Simulation summary

cobalt (Co) [P6₃/mmc], [1̄21̄0] step on the (101̄0) surface, unreconstructed, terrace ending in a close pair of planes, one layer high, from the vicinal (40-41) surface with terraces 15.8 Å wide, second lowest-energy edge termination in PBEsol, whose least coordinated atom is Co with 6 neighbours
functional: RPBE on rescaled PBEsol geometries
remark: such dipoles came out smaller than the few measured ones
step dipole moment per repeat unit (positive when it reduces the work function): 0.215 D